{"formula": "Nb6CuAsP", "sg": "P-6", "xc": "HSE", "remark": "doubtful: the cell and its end members may not have kept one structure", "formation energy referenced to the P-62m phases of Nb6CuP2 and Nb6CuAs2 [meV per atom]": -26.09}